DFT results

## triclinic BiInWSe5 (P-1, No. 2)
r2SCAN+rVV10 results
formation energy: -0.5 eV/atom

## monoclinic YBiO4 (P21/c, No. 14)
r2SCAN results
formation energy: -2.2 eV/atom

## cubic ZrNi4Ag(211) (F-43m, No. 216), spin polarization neglected
r2SCAN results
surface energy: 2.4 J/m2

## monoclinic GaZrO4 (C2/m, No. 12)
r2SCAN+rVV10 results
net magnetic moment: 0.0 μB/atom

## orthorhombic Fe24AsSe3S20(001) (Cmm2, No. 35)
r2SCAN results
surface energy: 0.0 J/m2

## Bi2SbTe5 (P4/mmm)
r2SCAN+rVV10 results
formation energy: 0.0 eV/atom

## Ni12OsTa7Te12 (P2/m)
r2SCAN+rVV10 results
formation energy: -0.4 eV/atom

## tetragonal CuAl2O4 (I-4, No. 82)
r2SCAN+U results
formation energy: -2.5 eV/atom
measured: CuAl2O4 (Fd-3m): formation enthalpy = -1823 kJ/mol, or -2.6984 eV/atom (298 K)

## RuRh2PtAl4 (P4/mmm)
r2SCAN results
volume: 13 Å³/atom

## hexagonal Be3In2O4 (P63/mmc, No. 194)
r2SCAN results
net magnetic moment: 0.0 μB/atom

## triclinic Cu3Ni2Al3S8 (P1, No. 1), double counting: fixed, bands: pbesol, kelvin: 600
PBEsol+DMFT at 600 K with a fixed double counting, paramagnetic results
paramagnet's gap by DMFT: 0.0 eV
mass enhancement by DMFT: 1.68
electronic heat capacity coefficient γ by DMFT, per formula unit: 44.7 mJ/(mol K²)
paramagnet's largest lasting local moment along one axis by DMFT: 0.56 μB
largest instantaneous local moment along one axis by DMFT: 1.14 μB

## triclinic ZrB8 (P-1, No. 2)
r2SCAN results
volume: 8 Å³/atom